With r2SCAN, we obtain for La4PdCu3 in Pmm2, #25 a per-atom electron population of the occupied Cu(3d) states of 9.7 and a normalized first moment of the occupied Cu 3d projected density of states about EF of -3.20 eV.

Calculations on Li2Ba2CeSe5 in C2/m with r²SCAN+rVV10 yield a mean energy of the filled selenium 4p states measured from the valence band edge of -1.34 eV.